We ran r2SCAN on an O atom (bonded to 2 Ga and 1 Zn; 3.71 Å from the defect) at interstitial H (charge -1; as a hydroxyl; nearest metals Zn at 2.3 Å, Ga at 2.4 Å, Ga at 2.5 Å, Zn at 2.6 Å and Ga at 3.3 Å) in amorphous gallium-zinc oxide (2:1 Ga:Zn) (remark: not checked against measurements; a learned potential made the glass; it may ionize in a larger cell; metals trap two of the electrons; without the cell's charged background, about 0.2 eV higher per unit of positive charge; with the core hole its sign may differ) and found that its O 1s XPS binding energy shift (initial-state approximation) referenced to the mean of all O sites in the defect-free film is -0.43 eV and its initial-state O 1s core-level binding energy shift relative to the same atom in the defect-free structure is -0.46 eV.
When an O atom (bonded to 2 In and 1 Ga; 3.23 Å from the defect) at an O vacancy (charge +2; the missing O was bonded to 3 Ga; nearest metals Ga at 2.2 Å, Ga at 2.2 Å, Ga at 2.8 Å, Ga at 2.9 Å and Ga at 3.5 Å) in amorphous indium-gallium oxide (1:1 In:Ga) is calculated with r2SCAN (remark: not checked against measurements; a learned potential made the glass; without the cell's charged background, about 0.2 eV higher per unit of positive charge; with the core hole its sign may differ), the O 1s XPS binding energy shift (initial-state approximation) referenced to the mean of all O sites in the defect-free film is 0.32 eV and the initial-state O 1s core-level binding energy shift relative to the same atom in the defect-free structure is 0.07 eV.
We ran r2SCAN on an O atom (neighbours Ga at 1.82 Å (which has 4 O), Ga at 1.84 Å (4 O), Zn at 2.08 Å (4 O); 2.6 Å from the defect) at an O vacancy with one H 2.5 Å away (charge -1; as H on metal; the missing O was bonded to 1 Ga and 2 Zn; the metals nearest to the vacant site are Ga at 1.6 Å, Zn at 1.7 Å, Zn at 2.2 Å, Ga at 2.9 Å and Ga at 3.3 Å) in amorphous gallium-zinc oxide (1:1 Ga:Zn) (remark: not checked against measurements; a learned potential made the glass; metals trap two of the electrons; without the cell's charged background, about 0.2 eV higher per unit of positive charge; with the core hole its sign may differ) and found that its O 1s XPS binding energy shift (initial-state approximation) referenced to the mean of all O sites in the defect-free film is -0.28 eV and its initial-state O 1s core-level binding energy shift relative to the same atom in the defect-free structure is -0.47 eV.
We ran r2SCAN on an O atom (bonded to 2 In and 2 Zn; 3.49 Å from the defect) at an O vacancy (charge +2; the missing O was bonded to 2 In and 2 Zn; nearest metals Zn at 2.1 Å, In at 2.4 Å, Zn at 2.5 Å, In at 2.7 Å and In at 3.2 Å) in amorphous indium-zinc oxide (2:1 In:Zn) (remark: not checked against measurements; a learned potential made the glass; without the cell's charged background, about 0.2 eV higher per unit of positive charge; with the core hole its sign may differ) and found that its O 1s XPS binding energy shift (initial-state approximation) referenced to the mean of all O sites in the defect-free film is 0.54 eV and its initial-state O 1s core-level binding energy shift relative to the same atom in the defect-free structure is 0.25 eV.
When an O atom (bonded to 2 In and 2 Zn; 2.95 Å from the defect) at interstitial H (charge +1; as a hydroxyl; nearest metals Zn at 2.4 Å, Zn at 2.5 Å, Zn at 2.5 Å, Zn at 2.7 Å and In at 3.2 Å) in amorphous multicomponent oxide with In, Ga and Zn cations in a mole ratio of 1:1:4 is calculated with r2SCAN (remark: not checked against measurements; a learned potential made the glass; without the cell's charged background, about 0.2 eV higher per unit of positive charge; with the core hole its sign may differ), the O 1s XPS binding energy shift (initial-state approximation) referenced to the mean of all O sites in the defect-free film is 0.07 eV and the initial-state O 1s core-level binding energy shift relative to the same atom in the defect-free structure is 0.08 eV.
We ran r2SCAN on an O atom (bonded to 2 In and 1 Ga; 3.09 Å from the defect) at an O vacancy holding one H (charge -1; as H on metal; the missing O was bonded to 1 In, 1 Ga and 1 Zn; nearest metals Ga at 1.8 Å, Zn at 2.5 Å, In at 2.6 Å, Zn at 3.0 Å and In at 3.5 Å) in amorphous multicomponent oxide with In, Ga and Zn cations in a mole ratio of 4:2:3 (remark: not checked against measurements; a learned potential made the glass; it may ionize in a larger cell; metals trap two of the electrons, and in HSE06 such forms are almost never as stable as charge +1; without the cell's charged background, about 0.2 eV higher per unit of positive charge; with the core hole its sign may differ) and found that its O 1s XPS binding energy shift (initial-state approximation) referenced to the mean of all O sites in the defect-free film is 0.10 eV and its initial-state O 1s core-level binding energy shift relative to the same atom in the defect-free structure is -0.08 eV.
When an O atom (bonded to 2 In and 1 Ga; 3.32 Å from the defect) at an O vacancy (charge 0; the missing O was bonded to 2 In and 1 Ga; nearest metals In at 1.7 Å, In at 1.9 Å, Ga at 2.0 Å, In at 3.6 Å and In at 3.8 Å) in amorphous In-Ga oxide (In:Ga = 2:1) is calculated with r2SCAN (remark: not checked against measurements; a learned potential made the glass; with the core hole its sign may differ), the O 1s XPS binding energy shift (initial-state approximation) referenced to the mean of all O sites in the defect-free film is -0.41 eV and the initial-state O 1s core-level binding energy shift relative to the same atom in the defect-free structure is -0.01 eV.
We ran r2SCAN on an O atom (bonded to 2 Ga and 1 Zn; 3.16 Å from the defect) at interstitial H (charge +1; as a hydroxyl; nearest metals Zn at 2.5 Å, In at 2.7 Å, Zn at 2.7 Å, In at 2.8 Å and Ga at 3.1 Å) in amorphous multicomponent oxide with In, Ga and Zn cations in a mole ratio of 2:3:1 (remark: not checked against measurements; a learned potential made the glass; includes a lasting rearrangement of the glass; without the cell's charged background, about 0.2 eV higher per unit of positive charge; with the core hole its sign may differ) and found that its O 1s XPS binding energy shift (initial-state approximation) referenced to the mean of all O sites in the defect-free film is 0.02 eV and its initial-state O 1s core-level binding energy shift relative to the same atom in the defect-free structure is 0.01 eV.
When an O atom (bonded to 4 Zn; 3.23 Å from the defect) at an O vacancy with one H 2.3 Å away (charge -1; as H on metal; the missing O was bonded to 1 Ga and 3 Zn; the metals nearest to the vacant site are Zn at 1.3 Å, Ga at 1.5 Å, Zn at 2.0 Å, Zn at 2.4 Å and Zn at 3.5 Å) in amorphous gallium-zinc oxide (1:5 Ga:Zn) is calculated with r2SCAN (remark: not checked against measurements; a learned potential made the glass; metals trap two of the electrons, and in HSE06 such forms are almost never as stable as charge +1; without the cell's charged background, about 0.2 eV higher per unit of positive charge; with the core hole its sign may differ), the O 1s XPS binding energy shift (initial-state approximation) referenced to the mean of all O sites in the defect-free film is 0.14 eV and the initial-state O 1s core-level binding energy shift relative to the same atom in the defect-free structure is 0.03 eV.
We ran r2SCAN on an O atom (bonded to 3 In and 1 Zn; 2.86 Å from the defect) at an O vacancy holding two H (charge 0; as two H on metals; the missing O was bonded to 2 In and 2 Zn; nearest metals In at 2.2 Å, In at 2.2 Å, Zn at 2.4 Å, Zn at 3.1 Å and Zn at 3.1 Å) in amorphous multicomponent oxide with In, Ga and Zn cations in a mole ratio of 2:1:3 (remark: not checked against measurements; a learned potential made the glass; with the core hole its sign may differ) and found that its O 1s XPS binding energy shift (initial-state approximation) referenced to the mean of all O sites in the defect-free film is -0.16 eV and its initial-state O 1s core-level binding energy shift relative to the same atom in the defect-free structure is 0.01 eV.
When an O atom (bonded to 3 In and 1 Zn; 3.07 Å from the defect) at an O vacancy (charge +2; the missing O was bonded to 3 In; nearest metals In at 2.3 Å, In at 2.5 Å, In at 3.2 Å, In at 3.6 Å and In at 3.7 Å) in amorphous indium-zinc oxide (5:1 In:Zn) is calculated with r2SCAN (remark: not checked against measurements; a learned potential made the glass; includes a lasting rearrangement of the glass; without the cell's charged background, about 0.2 eV higher per unit of positive charge; with the core hole its sign may differ), the O 1s XPS binding energy shift (initial-state approximation) referenced to the mean of all O sites in the defect-free film is 0.12 eV and the initial-state O 1s core-level binding energy shift relative to the same atom in the defect-free structure is 0.37 eV.
When an O atom (bonded to 1 In, 2 Ga and 1 Zn; 3.14 Å from the defect) at interstitial H (charge -1; as H on metal; nearest metals Zn at 1.7 Å, Ga at 1.7 Å, Zn at 2.6 Å, Ga at 3.2 Å and In at 3.3 Å) in amorphous multicomponent oxide with In, Ga and Zn cations in a mole ratio of 1:1:2 is calculated with r2SCAN (remark: not checked against measurements; a learned potential made the glass; usually not the lowest form at this charge; includes a lasting rearrangement of the glass; without the cell's charged background, about 0.2 eV higher per unit of positive charge; with the core hole its sign may differ), the O 1s XPS binding energy shift (initial-state approximation) referenced to the mean of all O sites in the defect-free film is 0.07 eV and the initial-state O 1s core-level binding energy shift relative to the same atom in the defect-free structure is -0.07 eV.
When an O atom (bonded to 1 In and 2 Zn; to 1 In and 3 Zn without the defect; 3.17 Å from the defect) at interstitial H (charge -1; as H on metal; nearest metals Zn at 1.7 Å, Zn at 1.7 Å, Zn at 1.9 Å, Zn at 3.1 Å and Zn at 3.2 Å) in amorphous indium-zinc oxide (1:5 In:Zn) is calculated with r2SCAN (remark: not checked against measurements; a learned potential made the glass; usually not the lowest form at this charge; without the cell's charged background, about 0.2 eV higher per unit of positive charge; with the core hole its sign may differ), the O 1s XPS binding energy shift (initial-state approximation) referenced to the mean of all O sites in the defect-free film is 0.15 eV and the initial-state O 1s core-level binding energy shift relative to the same atom in the defect-free structure is 0.01 eV.
When an O atom (bonded to 3 Ga; 3.17 Å from the defect) at an O vacancy (charge +2; the missing O was bonded to 1 In and 2 Ga; nearest metals In at 2.3 Å, Ga at 2.5 Å, Ga at 2.9 Å, Ga at 3.1 Å and Ga at 3.3 Å) in amorphous indium-gallium oxide (1:5 In:Ga) is calculated with r2SCAN (remark: not checked against measurements; a learned potential made the glass; includes a lasting rearrangement of the glass; without the cell's charged background, about 0.2 eV higher per unit of positive charge; with the core hole its sign may differ), the O 1s XPS binding energy shift (initial-state approximation) referenced to the mean of all O sites in the defect-free film is 0.22 eV and the initial-state O 1s core-level binding energy shift relative to the same atom in the defect-free structure is 0.03 eV.
We ran r2SCAN on an O atom (bonded to 2 In and 2 Ga; 2.92 Å from the defect) at an O vacancy with one H 2.4 Å away (charge -1; as H on metal; the missing O was bonded to 3 Ga; the metals nearest to the vacant site are Ga at 1.4 Å, Zn at 2.0 Å, Ga at 2.3 Å, Zn at 3.0 Å and Ga at 3.2 Å) in amorphous multicomponent oxide with In, Ga and Zn cations in a mole ratio of 1:2:1 (remark: not checked against measurements; a learned potential made the glass; metals trap two of the electrons, and in HSE06 such forms are almost never as stable as charge +1; without the cell's charged background, about 0.2 eV higher per unit of positive charge; with the core hole its sign may differ) and found that its O 1s XPS binding energy shift (initial-state approximation) referenced to the mean of all O sites in the defect-free film is 0.33 eV and its initial-state O 1s core-level binding energy shift relative to the same atom in the defect-free structure is -0.27 eV.
We ran r2SCAN on an O atom (neighbours Ga at 1.91 Å (which has 4 O), Ga at 1.92 Å (4 O), In at 2.26 Å (5 O); 1.64 Å from the defect) at an O vacancy (charge +2; the missing O was bonded to 3 Ga; nearest metals Ga at 1.9 Å, Ga at 2.1 Å, Ga at 2.4 Å, Ga at 3.1 Å and In at 3.3 Å) in amorphous indium-gallium oxide (1:2 In:Ga) (remark: not checked against measurements; a learned potential made the glass; without the cell's charged background, about 0.2 eV higher per unit of positive charge; with the core hole its sign may differ) and found that its O 1s XPS binding energy shift (initial-state approximation) referenced to the mean of all O sites in the defect-free film is 0.92 eV and its initial-state O 1s core-level binding energy shift relative to the same atom in the defect-free structure is 1.06 eV.
When an O atom (bonded to 2 Ga and 1 Zn; 1.87 Å from the defect) at interstitial H (charge -1; as a hydroxyl; nearest metals Ga at 2.3 Å, Zn at 2.4 Å, Ga at 2.6 Å, Ga at 2.7 Å and Zn at 2.8 Å) in amorphous gallium-zinc oxide (1:2 Ga:Zn) is calculated with r2SCAN (remark: not checked against measurements; a learned potential made the glass; it may ionize in a larger cell; metals trap two of the electrons, and in HSE06 such forms are almost never as stable as charge +1; without the cell's charged background, about 0.2 eV higher per unit of positive charge; with the core hole its sign may differ), the O 1s XPS binding energy shift (initial-state approximation) referenced to the mean of all O sites in the defect-free film is 0.68 eV and the initial-state O 1s core-level binding energy shift relative to the same atom in the defect-free structure is 0.15 eV.
We ran r2SCAN on an O atom (bonded to 2 In and 2 Zn; 2.65 Å from the defect) at an O vacancy with one H 2.7 Å away (charge -1; as H on metal; the missing O was bonded to 1 In and 3 Zn; the metals nearest to the vacant site are Zn at 1.6 Å, Zn at 1.8 Å, In at 2.0 Å, Zn at 2.2 Å and Zn at 3.1 Å) in amorphous multicomponent oxide with In, Ga and Zn cations in a mole ratio of 5:1:6 (remark: not checked against measurements; a learned potential made the glass; it may ionize in a larger cell; metals trap two of the electrons, and in HSE06 such forms are almost never as stable as charge +1; without the cell's charged background, about 0.2 eV higher per unit of positive charge; with the core hole its sign may differ) and found that its O 1s XPS binding energy shift (initial-state approximation) referenced to the mean of all O sites in the defect-free film is -0.32 eV and its initial-state O 1s core-level binding energy shift relative to the same atom in the defect-free structure is -0.16 eV.
When an O atom (bonded to 3 In; 2.72 Å from the defect) at interstitial H (charge +1; as a hydroxyl; nearest metals In at 2.4 Å, In at 2.6 Å, In at 2.7 Å, Ga at 2.8 Å and Ga at 2.8 Å) in amorphous multicomponent oxide with In, Ga and Zn cations in a mole ratio of 4:1:1 is calculated with r2SCAN (remark: not checked against measurements; a learned potential made the glass; includes a lasting rearrangement of the glass; without the cell's charged background, about 0.2 eV higher per unit of positive charge; with the core hole its sign may differ), the O 1s XPS binding energy shift (initial-state approximation) referenced to the mean of all O sites in the defect-free film is -0.32 eV and the initial-state O 1s core-level binding energy shift relative to the same atom in the defect-free structure is 0.09 eV.
When an O atom (bonded to 2 Ga and 1 Zn; 3.00 Å from the defect) at interstitial H (charge +1; as a hydroxyl; nearest metals Ga at 2.4 Å, Ga at 2.5 Å, Ga at 2.7 Å, Ga at 3.1 Å and Ga at 3.4 Å) in amorphous gallium-zinc oxide (5:1 Ga:Zn) is calculated with r2SCAN (remark: not checked against measurements; a learned potential made the glass; includes a lasting rearrangement of the glass; without the cell's charged background, about 0.2 eV higher per unit of positive charge; with the core hole its sign may differ), the O 1s XPS binding energy shift (initial-state approximation) referenced to the mean of all O sites in the defect-free film is -0.15 eV and the initial-state O 1s core-level binding energy shift relative to the same atom in the defect-free structure is 0.07 eV.
When an O atom (bonded to 2 Ga and 1 Zn; 2.92 Å from the defect) at an O vacancy (charge +2; the missing O was bonded to 4 Zn; nearest metals Zn at 2.3 Å, Zn at 2.4 Å, Zn at 2.4 Å, Zn at 3.3 Å and Zn at 3.4 Å) in am-InGaZnO₄ is calculated with r2SCAN (remark: not checked against measurements; a learned potential made the glass; without the cell's charged background, about 0.2 eV higher per unit of positive charge; with the core hole its sign may differ), the O 1s XPS binding energy shift (initial-state approximation) referenced to the mean of all O sites in the defect-free film is 0.49 eV and the initial-state O 1s core-level binding energy shift relative to the same atom in the defect-free structure is 0.11 eV.
When an O atom (bonded to 2 In and 1 Ga; 3.57 Å from the defect) at an O vacancy holding one H (charge -1; as H on metal; the missing O was bonded to 2 In, 1 Ga and 1 Zn; nearest metals Ga at 1.6 Å, In at 2.1 Å, In at 2.2 Å, Zn at 2.9 Å and Zn at 3.0 Å) in amorphous multicomponent oxide with In, Ga and Zn cations in a mole ratio of 3:2:1 is calculated with r2SCAN (remark: not checked against measurements; a learned potential made the glass; it may ionize in a larger cell; metals trap two of the electrons, and in HSE06 such forms are almost never as stable as charge +1; without the cell's charged background, about 0.2 eV higher per unit of positive charge; with the core hole its sign may differ), the O 1s XPS binding energy shift (initial-state approximation) referenced to the mean of all O sites in the defect-free film is -0.49 eV and the initial-state O 1s core-level binding energy shift relative to the same atom in the defect-free structure is 0.14 eV.
When an O atom (of a hydroxyl; neighbours In at 2.19 Å (which has 6 O), In at 2.39 Å (6 O), In at 2.42 Å (6 O); H at 0.972 Å; 0.97 Å from the defect) at interstitial H (charge -1; as a hydroxyl; nearest metals In at 2.5 Å, In at 2.6 Å, In at 2.7 Å, In at 2.7 Å and In at 3.0 Å) in amorphous multicomponent oxide with In, Ga and Zn cations in a mole ratio of 10:1:1 is calculated with r2SCAN (remark: not checked against measurements; a learned potential made the glass; it may ionize in a larger cell; metals trap two of the electrons, and in HSE06 such forms are almost never as stable as charge +1; includes a lasting rearrangement of the glass; without the cell's charged background, about 0.2 eV higher per unit of positive charge; with the core hole its sign may differ), the O 1s XPS binding energy shift (initial-state approximation) referenced to the mean of all O sites in the defect-free film is 0.56 eV and the initial-state O 1s core-level binding energy shift relative to the same atom in the defect-free structure is 0.41 eV.
We ran r2SCAN on an O atom (bonded to 2 Ga and 2 Zn; 3.08 Å from the defect) at interstitial H (charge +1; as a hydroxyl; nearest metals Ga at 2.3 Å, Zn at 2.4 Å, Zn at 2.5 Å, Zn at 2.7 Å and Ga at 2.9 Å) in amorphous multicomponent oxide with In, Ga and Zn cations in a mole ratio of 1:3:2 (remark: not checked against measurements; a learned potential made the glass; includes a lasting rearrangement of the glass; without the cell's charged background, about 0.2 eV higher per unit of positive charge; with the core hole its sign may differ) and found that its O 1s XPS binding energy shift (initial-state approximation) referenced to the mean of all O sites in the defect-free film is 0.48 eV and its initial-state O 1s core-level binding energy shift relative to the same atom in the defect-free structure is -0.01 eV.
We ran r2SCAN on an O atom (bonded to 3 Ga; 2.58 Å from the defect) at an O vacancy holding two H (charge 0; as two H on metals; the missing O was bonded to 3 Ga; nearest metals Ga at 1.6 Å, Ga at 2.0 Å, Ga at 2.1 Å, Ga at 3.0 Å and Ga at 3.6 Å) in am-Ga₂O₃ (remark: not checked against measurements; a learned potential made the glass; with the core hole its sign may differ) and found that its O 1s XPS binding energy shift (initial-state approximation) referenced to the mean of all O sites in the defect-free film is 0.08 eV and its initial-state O 1s core-level binding energy shift relative to the same atom in the defect-free structure is 0.03 eV.
When an O atom (bonded to 2 In and 2 Zn; 2.41 Å from the defect) at an O vacancy (charge +2; the missing O was bonded to 2 In and 2 Zn; nearest metals Zn at 2.4 Å, In at 2.5 Å, Zn at 2.7 Å, In at 2.8 Å and Zn at 2.9 Å) in amorphous indium-zinc oxide (1:1 In:Zn) is calculated with r2SCAN (remark: not checked against measurements; a learned potential made the glass; without the cell's charged background, about 0.2 eV higher per unit of positive charge; with the core hole its sign may differ), the O 1s XPS binding energy shift (initial-state approximation) referenced to the mean of all O sites in the defect-free film is 0.63 eV and the initial-state O 1s core-level binding energy shift relative to the same atom in the defect-free structure is 0.31 eV.
We ran r2SCAN on an O atom (bonded to 3 Ga; 3.71 Å from the defect) at an O vacancy holding one H (charge -1; as H on metal; the missing O was bonded to 2 Ga and 1 Zn; nearest metals Ga at 1.3 Å, Ga at 1.7 Å, Zn at 2.1 Å, Ga at 3.0 Å and Ga at 3.5 Å) in amorphous In-Ga-Zn oxide (In:Ga:Zn = 1:4:1) (remark: not checked against measurements; a learned potential made the glass; metals trap two of the electrons, and in HSE06 such forms are almost never as stable as charge +1; without the cell's charged background, about 0.2 eV higher per unit of positive charge; with the core hole its sign may differ) and found that its O 1s XPS binding energy shift (initial-state approximation) referenced to the mean of all O sites in the defect-free film is -0.26 eV and its initial-state O 1s core-level binding energy shift relative to the same atom in the defect-free structure is 0.02 eV.
When an O atom (bonded to 2 In and 1 Zn; 3.48 Å from the defect) at interstitial H (charge +1; as a hydroxyl; nearest metals Zn at 2.4 Å, In at 2.7 Å, In at 2.7 Å, In at 2.8 Å and Zn at 2.9 Å) in amorphous multicomponent oxide with In, Ga and Zn cations in a mole ratio of 2:1:2 is calculated with r2SCAN (remark: not checked against measurements; a learned potential made the glass; without the cell's charged background, about 0.2 eV higher per unit of positive charge; with the core hole its sign may differ), the O 1s XPS binding energy shift (initial-state approximation) referenced to the mean of all O sites in the defect-free film is -0.77 eV and the initial-state O 1s core-level binding energy shift relative to the same atom in the defect-free structure is -0.18 eV.
We ran r2SCAN on an O atom (bonded to 1 In and 3 Zn; 3.02 Å from the defect) at an O vacancy (charge +2; the missing O was bonded to 3 In and 1 Zn; nearest metals Zn at 2.1 Å, In at 2.5 Å, In at 2.6 Å, In at 2.8 Å and Zn at 3.1 Å) in amorphous multicomponent oxide with In, Ga and Zn cations in a mole ratio of 5:1:3 (remark: not checked against measurements; a learned potential made the glass; includes a lasting rearrangement of the glass; without the cell's charged background, about 0.2 eV higher per unit of positive charge; with the core hole its sign may differ) and found that its O 1s XPS binding energy shift (initial-state approximation) referenced to the mean of all O sites in the defect-free film is 0.25 eV and its initial-state O 1s core-level binding energy shift relative to the same atom in the defect-free structure is 0.02 eV.
When an O atom (bonded to 1 In, 1 Ga and 1 Zn; 3.87 Å from the defect) at interstitial H (charge -1; as H on metal; nearest metals In at 1.8 Å, In at 1.9 Å, In at 3.1 Å, In at 3.3 Å and Ga at 3.4 Å) in amorphous multicomponent oxide with In, Ga and Zn cations in a mole ratio of 3:1:1 is calculated with r2SCAN (remark: not checked against measurements; a learned potential made the glass; usually not the lowest form at this charge; without the cell's charged background, about 0.2 eV higher per unit of positive charge; with the core hole its sign may differ), the O 1s XPS binding energy shift (initial-state approximation) referenced to the mean of all O sites in the defect-free film is -0.41 eV and the initial-state O 1s core-level binding energy shift relative to the same atom in the defect-free structure is -0.17 eV.
When an O atom (bonded to 4 In; 2.45 Å from the defect) at interstitial H (charge -1; as H on metal; nearest metals In at 1.8 Å, In at 2.1 Å, In at 2.3 Å, In at 2.8 Å and In at 3.5 Å) in amorphous indium-gallium oxide (3:1 In:Ga) is calculated with r2SCAN (remark: not checked against measurements; a learned potential made the glass; usually not the lowest form at this charge; without the cell's charged background, about 0.2 eV higher per unit of positive charge; with the core hole its sign may differ), the O 1s XPS binding energy shift (initial-state approximation) referenced to the mean of all O sites in the defect-free film is -0.33 eV and the initial-state O 1s core-level binding energy shift relative to the same atom in the defect-free structure is -0.46 eV.